DFT results

When a surface Pt atom (bonded to 9 Pt, and to C of the adsorbate; 0.1 Å above the adsorbate-free surface's top heavy atom) beside intact adsorbed hexafluoroacetylacetone (enol) on clean Pt(111) (surface coverage 0.94 nm⁻²) is calculated with r²SCAN on r²SCAN+rVV10 geometries, the atoms-in-molecules (AIM) charge on Pt in the ground state is 0.04 e and the final-state partial charge on Pt from Bader analysis, including the charge of the core hole is 0.08 e.
We ran r2SCAN on Pt diffusing by the vacancy mechanism in rhenium [P6<sub>3</sub>/mmc] (substituting for Re, as a complex with a vacant Re site) and found that its platinum Bader net charge in the minimum-energy state is -0.88 e, its magnetic moment of Pt in the lowest-energy state is 0 μB, its ground-state relaxation volume is -4.9 Å3 and its shortest Pt-Re distance in the lowest-energy state is 2.73 Å.